Computed values

At the r2SCAN meta-GGA level, intermetallic Ho₅Tl₃ (I4/mcm, tetragonal) shows a ⟨q_Bader⟩(Ho) of 1.28 e and a ⟨q_Bader⟩(Tl) of -2.09 e.